Simulation summary

Compound  Symmetry  Theory  Result
Ba4MnFeTa2O12  P4_2/mmc, no. 131  DFT (r2SCAN)  density 7.51 g/cm³; cohesive energy 6.26 eV/atom
Li2Mn2GeO5  Cmc2_1, no. 36  DFT (r2SCAN)  density 4.00 g/cm³; energy above competing phases 69 meV/atom; cohesive energy 4.76 eV/atom
Ti2Mn2FeAl  Cmcm, no. 63  DFT (r2SCAN)  density 5.56 g/cm³; energy above competing phases 53 meV/atom; cohesive energy 4.24 eV/atom; states at Fermi level 0.72 per eV per atom
WRh3As5  P-4c2, no. 116  r2SCAN+rVV10  density 9.57 g/cm³; energy above competing phases 263 meV/atom; cohesive energy 4.82 eV/atom; states at Fermi level 0.66 per eV per atom
LaNbSn2  Cmcm  DFT (r2SCAN)  density 7.49 g/cm³; energy above competing phases 269 meV/atom; cohesive energy 4.56 eV/atom; states at Fermi level 0.50 per eV per atom
Li4TaV2Mo5N12  P321, no. 150  DFT (PBEsol)  density 7.22 g/cm³; energy above competing phases 7 meV/atom; states at Fermi level 0.36 per eV per atom
Ru3Te5  Cm, no. 8  r2SCAN+rVV10  density 8.77 g/cm³; energy above competing phases 51 meV/atom; cohesive energy 4.41 eV/atom; states at Fermi level 0.12 per eV per atom
Sc3Ni5Cu7Cd3  P6_3mc, no. 186  r2SCAN+rVV10  density 8.19 g/cm³; energy above competing phases 10 meV/atom; cohesive energy 4.17 eV/atom; states at Fermi level 0.58 per eV per atom
TaNbSb2  Imm2  r2SCAN+rVV10  density 10.24 g/cm³; energy above competing phases 166 meV/atom; cohesive energy 5.31 eV/atom; states at Fermi level 0.10 per eV per atom
Ti3Ag2Ge3  P1  DFT (r2SCAN)  density 7.13 g/cm³; energy above competing phases 62 meV/atom; cohesive energy 4.36 eV/atom; states at Fermi level 0.44 per eV per atom
Ce3EuErN5  C2/m, no. 12  DFT (r2SCAN)  density 8.46 g/cm³; energy above competing phases 17 meV/atom; states at Fermi level 0.91 per eV per atom
BaCu2O3  P41212  r2SCAN+U  density 6.25 g/cm³